First-principles data

the reaction HCO* → CO* + H* on Mo(110) was studied in harmonic transition-state theory on rev-vdW-DF2 (remark: this method missed its lab check on barriers), where its 200 °C forward rate constant, log10(k/s⁻¹) equals 7.5, its 300 °C forward rate constant, log10(k/s⁻¹) equals 8.6, its 400 °C forward rate constant, log10(k/s⁻¹) equals 9.4 and its log10 of the reverse rate constant in s⁻¹ at 300 °C, per site at unit coverages equals 5.9.
the reaction CHCHCHCHC* + O* → CHCCHCHC* + OH* on Ru(10-11) was studied in harmonic transition-state theory on RPBE//rev-vdW-DF2, where its lg(kf/s⁻¹) at 200 °C, site-normalised, unit coverages equals -3.6, its lg(kf/s⁻¹) at 300 °C, site-normalised, unit coverages equals -0.7, its lg(kf/s⁻¹) at 400 °C, site-normalised, unit coverages equals 1.5 and its log10 of the reverse rate constant in s⁻¹ at 300 °C, per site at unit coverages equals 3.2.